{"formula": "GeSiS₄", "sg": "I222, orthorhombic", "xc": "a calculation of effective masses (r2SCAN on HSE06's structure, without spin-orbit coupling)", "density-of-states mass of the electrons [mₑ]": 5.41, "density-of-states mass of the holes [mₑ]": 6.53, "mean hole mass [mₑ]": 2.99, "electrons' least distance to the next band, among the states near their edge [eV]": 1.07, "electron mass in the lightest direction [mₑ]": 1.29, "electron mass in the heaviest direction [mₑ]": 8.23}
{"formula": "Li₂SnTeO₆", "sg": "Pnn2, orthorhombic", "xc": "DFT-r2SCAN", "density-of-states mass of the electrons [mₑ]": 0.45, "density-of-states mass of the holes [mₑ]": 3.75, "electrons' least distance to the next band, among the states near their edge [eV]": 1.62, "electron mass in the lightest direction [mₑ]": 0.40, "electron mass in the heaviest direction [mₑ]": 0.59, "distance from the electrons' edge to the other spin's [eV]": 0.00}
{"formula": "Ca₂Cu₂HfS₅", "sg": "C2/m, monoclinic", "xc": "r2SCAN, without spin-orbit coupling, at 300 K", "density-of-states mass of the electrons [mₑ]": 0.67, "density-of-states mass of the holes [mₑ]": 1.12}
{"formula": "ilmenite-type ZnSnO3", "sg": "R-3", "xc": "r2SCAN+rVV10", "density-of-states mass of the electrons [mₑ]": 0.23, "density-of-states mass of the holes [mₑ]": 12.17, "electrons' least distance to the next band, among the states near their edge [eV]": 3.96, "electron mass in the lightest direction [mₑ]": 0.23, "electron mass in the heaviest direction [mₑ]": 0.24, "distance from the electrons' edge to the other spin's [eV]": 0.00}
{"formula": "sodium monouranate", "sg": "Pbam, orthorhombic", "xc": "a calculation of effective masses (r2SCAN on HSE06's structure, without spin-orbit coupling)", "density-of-states mass of the electrons [mₑ]": 17.04, "density-of-states mass of the holes [mₑ]": 3.34, "mean hole mass [mₑ]": 3.35, "electrons' least distance to the next band, among the states near their edge [eV]": 0.00, "electron mass in the lightest direction [mₑ]": 5.15, "distance from the electrons' edge to the other spin's [eV]": 0.00}
{"formula": "Au2SnO3", "sg": "P212121", "xc": "DFT-r2SCAN", "density-of-states mass of the electrons [mₑ]": 0.58, "density-of-states mass of the holes [mₑ]": 2.88, "electrons' least distance to the next band, among the states near their edge [eV]": 0.00, "electron mass in the lightest direction [mₑ]": 0.22, "electron mass in the heaviest direction [mₑ]": 0.59, "distance from the electrons' edge to the other spin's [eV]": 0.00}
{"formula": "LiSr₂ReN₄", "sg": "P2₁/m, monoclinic", "xc": "r2SCAN+rVV10, without spin-orbit coupling, at 300 K", "density-of-states mass of the electrons [mₑ]": 0.95, "density-of-states mass of the holes [mₑ]": 4.42}
{"formula": "MgTiN2", "sg": "R-3m", "xc": "r2SCAN+rVV10, without spin-orbit coupling, at 300 K", "density-of-states mass of the electrons [mₑ]": 1.28, "density-of-states mass of the holes [mₑ]": 0.99}
{"formula": "GaNbO₃", "sg": "C2/m, monoclinic", "xc": "a calculation of effective masses (r2SCAN on HSE06's structure, without spin-orbit coupling)", "density-of-states mass of the electrons [mₑ]": 1.66, "density-of-states mass of the holes [mₑ]": 7.35, "mean hole mass [mₑ]": 2.56, "electrons' least distance to the next band, among the states near their edge [eV]": 0.20, "electron mass in the lightest direction [mₑ]": 0.79, "electron mass in the heaviest direction [mₑ]": 4.42}
{"formula": "AgCd₂AlTe₄", "sg": "I4̄2m, tetragonal", "xc": "r2SCAN+rVV10", "density-of-states mass of the electrons [mₑ]": 0.12, "density-of-states mass of the holes [mₑ]": 1.00, "electrons' least distance to the next band, among the states near their edge [eV]": 1.09, "electron mass in the lightest direction [mₑ]": 0.13, "electron mass in the heaviest direction [mₑ]": 0.13, "distance from the electrons' edge to the other spin's [eV]": 0.00}
{"formula": "tribarium silicate", "sg": "I4/mcm, tetragonal", "xc": "DFT-r2SCAN", "density-of-states mass of the electrons [mₑ]": 3.16, "density-of-states mass of the holes [mₑ]": 6.64, "electrons' least distance to the next band, among the states near their edge [eV]": 0.64, "electron mass in the lightest direction [mₑ]": 0.76, "electron mass in the heaviest direction [mₑ]": 5.96, "distance from the electrons' edge to the other spin's [eV]": 0.00}
{"formula": "Ca₄ZnO₅", "sg": "I4, tetragonal", "xc": "r2SCAN+rVV10", "density-of-states mass of the electrons [mₑ]": 0.44, "density-of-states mass of the holes [mₑ]": 14.33, "electrons' least distance to the next band, among the states near their edge [eV]": 1.94, "electron mass in the lightest direction [mₑ]": 0.44, "electron mass in the heaviest direction [mₑ]": 0.46, "distance from the electrons' edge to the other spin's [eV]": 0.00}
{"formula": "CuHg₂GaS₄", "sg": "I4̄, tetragonal", "xc": "DFT-r2SCAN", "density-of-states mass of the electrons [mₑ]": 0.05, "density-of-states mass of the holes [mₑ]": 1.96, "electrons' least distance to the next band, among the states near their edge [eV]": 2.08, "electron mass in the lightest direction [mₑ]": 0.06, "electron mass in the heaviest direction [mₑ]": 0.07, "distance from the electrons' edge to the other spin's [eV]": 0.00}
{"formula": "Mg₂ZnS₃", "sg": "Cmc2₁, orthorhombic", "xc": "r2SCAN+rVV10, without spin-orbit coupling, at 300 K", "density-of-states mass of the electrons [mₑ]": 0.26, "density-of-states mass of the holes [mₑ]": 1.82}
{"formula": "Dy3BiO3", "sg": "C2/m", "xc": "r2SCAN+rVV10", "density-of-states mass of the electrons [mₑ]": 4.13, "density-of-states mass of the holes [mₑ]": 1.24, "electrons' least distance to the next band, among the states near their edge [eV]": 0.28, "electron mass in the lightest direction [mₑ]": 1.14, "electron mass in the heaviest direction [mₑ]": 4.96, "distance from the electrons' edge to the other spin's [eV]": 0.00}
{"formula": "tristrontium aluminate", "sg": "I4/mmm, tetragonal", "xc": "a calculation of effective masses (r2SCAN on HSE06's structure, without spin-orbit coupling)", "density-of-states mass of the electrons [mₑ]": 0.69, "density-of-states mass of the holes [mₑ]": 2.19, "mean hole mass [mₑ]": 1.15, "electrons' least distance to the next band, among the states near their edge [eV]": 1.62, "electron mass in the lightest direction [mₑ]": 0.55, "electron mass in the heaviest direction [mₑ]": 1.31}
{"formula": "NaScTiO₄", "sg": "Pmc2₁, orthorhombic", "xc": "r2SCAN+rVV10", "density-of-states mass of the electrons [mₑ]": 6.00, "density-of-states mass of the holes [mₑ]": 3.57, "electrons' least distance to the next band, among the states near their edge [eV]": 0.00, "electron mass in the lightest direction [mₑ]": 0.85, "distance from the electrons' edge to the other spin's [eV]": 0.00, "electrons' distance to the next band at their edge [eV]": 0.04}
{"formula": "dibarium magnesium disilicate", "sg": "P4̄2₁m, tetragonal", "xc": "r2SCAN+rVV10", "density-of-states mass of the electrons [mₑ]": 0.49, "density-of-states mass of the holes [mₑ]": 15.54, "electrons' least distance to the next band, among the states near their edge [eV]": 0.97, "electron mass in the lightest direction [mₑ]": 0.46, "electron mass in the heaviest direction [mₑ]": 0.57, "distance from the electrons' edge to the other spin's [eV]": 0.00}
{"formula": "Be₈Cd₈Si₁₆BiAs₃₁", "sg": "P1, triclinic", "xc": "r2SCAN, without spin-orbit coupling, at 300 K", "density-of-states mass of the electrons [mₑ]": 0.56, "density-of-states mass of the holes [mₑ]": 0.96}
{"formula": "Mg₂AlSbN₄", "sg": "Pmn2₁, orthorhombic", "xc": "a calculation of effective masses (r2SCAN on HSE06's structure, without spin-orbit coupling)", "density-of-states mass of the electrons [mₑ]": 0.26, "density-of-states mass of the holes [mₑ]": 4.61, "mean hole mass [mₑ]": 1.69, "electrons' least distance to the next band, among the states near their edge [eV]": 1.71, "electron mass in the lightest direction [mₑ]": 0.23, "electron mass in the heaviest direction [mₑ]": 0.30}
{"formula": "CaLaMgTaO₆", "sg": "Pc, monoclinic", "xc": "r2SCAN+rVV10", "density-of-states mass of the electrons [mₑ]": 2.38, "density-of-states mass of the holes [mₑ]": 12.95, "electrons' least distance to the next band, among the states near their edge [eV]": 0.15, "electron mass in the lightest direction [mₑ]": 1.88, "electron mass in the heaviest direction [mₑ]": 4.99, "distance from the electrons' edge to the other spin's [eV]": 0.00}
{"formula": "HgBeS₂", "sg": "I4̄2d, tetragonal", "xc": "DFT-r2SCAN", "density-of-states mass of the electrons [mₑ]": 0.25, "density-of-states mass of the holes [mₑ]": 1.01, "electrons' least distance to the next band, among the states near their edge [eV]": 0.78, "electron mass in the lightest direction [mₑ]": 0.24, "electron mass in the heaviest direction [mₑ]": 0.32, "distance from the electrons' edge to the other spin's [eV]": 0.00}
{"formula": "Li₂NiO₃", "sg": "C2/m, monoclinic", "xc": "r2SCAN+U+rVV10, without spin-orbit coupling, at 300 K", "density-of-states mass of the electrons [mₑ]": 3.04, "density-of-states mass of the holes [mₑ]": 4.12}
{"formula": "IGZO", "sg": "R3m, rhombohedral", "xc": "r2SCAN, without spin-orbit coupling, at 300 K", "density-of-states mass of the electrons [mₑ]": 0.23, "density-of-states mass of the holes [mₑ]": 5.87}